Simulation summary

* rutile TiO2 (P42/mnm), Ta substituting for Ti, under -1% of biaxial strain in the (001) plane, 25% Ta: PBE total spin magnetic moment of the cell 0.914 Bohr magnetons, largest single-site spin moment (m_max) 0.270 Bohr magnetons